Computed values

- gas-phase reaction Nb(OiPr)5 → NbH(OiPr)4 + Me2CO: PBE0-D3(BJ) magnitude of the transition state's imaginary frequency 83 cm-1, C-H distance in the transition state (breaking bond) 2.207 Å, Nb-O distance in the transition state (breaking bond) 2.393 Å, Nb-H distance in the transition state (forming bond) 1.826 Å
- bare Rh(111) slab, surface Rh atom (bonded to 9 Rh, and to N of the adsorbate; 0.1 Å above the adsorbate-free surface's top heavy atom) beside intact adsorbed NH3, coverage 1.01 per nm²: PBEsol ΔSCF on r2SCAN+rVV10 geometries core-level Rh 3d5/2 binding energy (from the Fermi level, calibrated to one measured line) 307.14 eV, core-level Rh 3d5/2 binding-energy shift (relative to the substrate's own line) -0.08 eV
- CH3O adsorbed on Al/Sc-terminated Al3Sc(111), 1.16 nm² cell: r2SCAN+rVV10//rev-vdW-DF2 (remark: not checked against measurements; the surface itself rearranges; at best metastable in rev-vdW-DF2; may be far too high, as forms that rebuild the surface were set aside) mean formation energy per adsorbate (12.1 per nm², against CH4(g), H2O(g) and H2(g)) 0.22 eV
- OH_ads → H_ads + O_ads on RuAl(100), Al-terminated: harmonic transition-state theory on rev-vdW-DF2 (remark: this method missed its lab check on barriers) log10 of the forward rate constant in s⁻¹ (200 °C) 4.2, log10 of the forward rate constant in s⁻¹ (300 °C) 5.7, log10 of the forward rate constant in s⁻¹ (400 °C) 6.7, log10 of the backward rate constant in s⁻¹ (300 °C, per site at unit coverages) 5.3
- Cl⁻ binding to [SnCl(H2O)3]⁺ in water (giving [SnCl2(H2O)2] + H2O): r2SCAN-D4/SMD//B3LYP-D4 with 12 explicit outer waters (remark: the same calculation in ωB97M-V/SMD missed its lab check; the method's mean absolute error on like measurements is 1.9 log units) log10 of the binding constant at 25 °C -2.5
- bare, unpassivated (001) surface of the monoclinic polymorph of HfO2, surface Hf atom (bonded to 6 O; 0.9 Å below the adsorbate-free surface's top heavy atom) beside reacted HBr (split into Br (on Hf) and H (on O)), coverage 0.95 per nm²: r2SCAN on r2SCAN+rVV10 geometries (remark: the surface is metastable, as it has a lower form; other products may be lower) Bader charge of Hf (ground state) 2.65 e, Bader charge of Hf (with the core hole, counting its charge) 2.79 e
- cubic aluminium in Fm-3m, cubic, interstitial helium at an intrinsic stacking fault on the (111) plane: PBEsol on rescaled r2SCAN geometries (VASP) (remark: not checked against measurements) segregation energy (on the lowest site in the fault, negative if bound) -0.233 eV
- cubic cobalt disilicide in Fm-3m, cubic, self-supporting film (orientation (111), thickness 3.07 nm), 30 atomic layers, both faces Si-terminated and cut 0.77 Å above the next Co layer, with 8.2 O atoms/nm² adsorbed in an ordered layer on the top face: PBEsol on rescaled r2SCAN geometries (remark: not checked against measurements) adsorption energy per O atom (against ½ O2, negative if bound, without zero-point energy) -2.54 eV
- dried a-SiO2 with strained, exposed Si sites and 1.4 free OH/nm², reaction BCl3 → BCl2* + Cl*, 1.45 nm² cell: ωB97M-V//r2SCAN+rVV10 with a CCSD(T) cluster correction (remark: r2SCAN+rVV10 missed its lab check on barriers; one patch of a glass that a learned potential made; the slab has a lower form) transition-state energy (relative to the separated reactants) -0.24 eV
- a-Si2N2O, reaction Si-N + NH3 → Si-NH2 + H-N of one molecule with one Si-N bond, at one 1.79 Å bond picked for a low transition state, with the attacked Si bonded to 4 N, and the leaving N to 3 Si at angles of 93° and 156° to the bond: r2SCAN on r2SCAN+rVV10 geometries (remark: the same calculation in r2SCAN+rVV10 missed its lab check on reaction energies; a learned potential made the glass) reaction energy (from the free gas and the empty glass, negative if favourable) -0.32 eV
- reaction Ta(NH3)Cp(CO)2* → Ta(NH3)Cp(CO)* + CO* on N-terminated ε-TaN(10-11): harmonic transition-state theory on optB88-vdW//rev-vdW-DF2 (remark: the same calculation in rev-vdW-DF2 missed its lab check on barriers; a bond is so stretched that an adsorbate may be little more than its pieces; a pose with a barely broken bond is lower; the barrier may be far too high, as the path may not begin at the reactant's lowest pose; an earlier saddle may be higher) log10 of the forward rate constant in s⁻¹ (200 °C) 10.4, log10 of the forward rate constant in s⁻¹ (300 °C) 10.8, log10 of the forward rate constant in s⁻¹ (400 °C) 11.1
- Si(110), with one H on each top Si atom, reaction Si-H* + SiH4 → Si-SiH3* + H2, 1.25 nm² cell, gas at 10 Pa: transition-state theory on ωB97M-V//r2SCAN+rVV10 (remark: r2SCAN+rVV10 missed its lab check on sticking probabilities; a lower path may exist) Arrhenius activation energy of the reaction from the adsorbed state (250 °C) 2.88 eV, log10 of the rate constant of the reaction from the adsorbed state in s⁻¹ (250 °C) -15.9, log10 of the reverse rate constant in s⁻¹ (250 °C) -17.2, log10 of the reaction probability per collision (250 °C) -28.6
- bare Cu(111), reaction Hf(OtBu)4 → Hf(OtBu)3* + OtBu* (Hf(OtBu)4 = tetrakis(tert-butoxo)hafnium) at a full inhibitor layer of butanethiol (bound by BuSH → C4H9S* + ½ H2; 6.1 per nm²), less one molecule per cell,, 1.48 nm² cell: r2SCAN+rVV10 (remark: not checked against measurements; a surface atom is drawn up, over an unknown barrier; from a constrained structure, not a true saddle) transition-state energy (relative to the separated reactants) 3.97 eV, activation barrier (from the adsorbed state) 4.85 eV, shift of the transition-state energy by the inhibitor (inhibited less uninhibited surface, each at its best site) 5.00 eV
- hydroxylated α-Al2O3(0001) surface with 15.3 bridging OH groups per nm², Cl atom (in BCl2; bonded to B; accepting an H bond from O; one of 2 alike) of the adsorbed product of the step O-H* + BCl3 → O-BCl2* + HCl, coverage 0.73 per nm²: r2SCAN ΔSCF on r2SCAN+rVV10 geometries (remark: its lab check passed, but had no case like this; the product may have lower forms) core-level Cl 2p3/2 binding energy (from the vacuum level of the adsorbate-free surface, calibrated to one measured line) 204.83 eV
- solid Hf(C6H10NO2)2(OtBu)2 (C6H10NO2 has SMILES CC([O-])=CC(=O)N(C)C), molecular crystal, space group C2/c, 2 formula units per primitive cell, hypothetical packing copied from the Ti analogue: PBE0-D4//rev-vdW-DF2 (remark: the same calculation in rev-vdW-DF2 missed its lab check on differences between like compounds) static sublimation energy (no vibrations) 133.1 kJ/mol, sublimation enthalpy at 298 K (estimated as the static energy minus 2RT) 128.1 kJ/mol, D4 dispersion part of the static sublimation energy 141.3 kJ/mol
- Cl-terminated Ge(111) (one Cl per surface Ge atom), etch step (*Ge)3GeCl + HF(g) → (*Ge)2GeClF + *GeH (HF breaking the Ge-Ge back bond), 1.25 nm² cell: RPBE//r2SCAN+rVV10 (remark: r2SCAN+rVV10 missed its lab check on barriers) activation barrier (from the adsorbed state) 2.78 eV, transition-state energy (relative to the separated reactants) 2.81 eV, reverse barrier 1.31 eV
- gaseous Zn(OEt)2, name: diethoxozinc: ωB97M-V without VV10//ωB97X-D3(BJ) (remark: not checked against measurements) mean static electronic polarizability 12.2 Å³
- Ti single atom + V_S(top) in free-standing 1T-TiS2 monolayer, where it lands from above, in a periodic sheet of 47 atoms: r2SCAN+rVV10 work function (on the atom's side) 5.29 eV
- non-crystalline In–Ga–Zn oxide with [In]:[Ga]:[Zn] = 1:3:2, O atom (bonded to 3 Ga and 1 Zn; 3.08 Å from the defect) at an O vacancy holding one H (charge +1; as H on metal; the missing O was bonded to 1 Ga and 3 Zn; nearest metals Ga at 1.7 Å, Zn at 2.1 Å, Zn at 2.1 Å, Zn at 2.3 Å and Ga at 3.0 Å): LAK on r2SCAN geometries (remark: such values missed their lab check; a learned potential made the glass) quadrupole coupling C_Q of ¹⁷O -2.90 MHz
- amorphous oxide of indium, gallium and zinc, metal atomic ratio 5:1:6: r2SCAN meta-GGA (remark: a learned potential made the glass; sensitive to soft modes) ionic part of the static dielectric constant 9.7
- Si solute at the Σ11 (113)/[1-10] symmetrical tilt grain boundary of bcc Mo, substituting for Mo 1.5 Å from the boundary plane, one solute atom per 0.99 nm²: r2SCAN meta-GGA (remark: this method missed its lab check) segregation energy from a substitutional site in bulk Mo (negative if bound) -0.65 eV
- threefold-coordinated Ge atom with one dangling bond and three Ge neighbours, near the interface between GeO2 and Ge(001) (model no. 2), 2.3 Å into the Ge from interface 1, total charge 0, reaction: Ge• + H2 → Ge-H + H: r2SCAN meta-GGA (remark: one path at one site in one model; the released atom ends up bonded, not free; not checked against measurements) forward barrier 1.11 eV
- single gas-phase pair of neutral Br and Nb atoms, lowest electronic state found, relative to the separate atoms: scalar-relativistic CCSD(T) (remark: not checked against measurements) interaction energy (0.9 Å apart) 277.0 eV, interaction energy (1 Å apart) 181.1 eV, interaction energy (1.1 Å apart) 119.3 eV, interaction energy (1.2 Å apart) 79.04 eV, interaction energy (1.3 Å apart) 51.42 eV, interaction energy (1.4 Å apart) 32.64 eV
- the gas-phase dissociative electron attachment e⁻ + GaOF → GaO + F⁻: PBE0-D3(BJ)//ωB97X-D3(BJ) (remark: not checked against measurements) thermochemical threshold energy at 0 K 1.27 eV